Calculated properties

RbK2PdF5 in Pnma was studied in r2SCAN+rVV10, where its ρ_calc equals 3.58 g/cm³, its decomposition energy ΔE_d (compound minus competing phases) equals 23 meV atom⁻¹ and its cohesive energy E_c equals 3.79 eV atom⁻¹.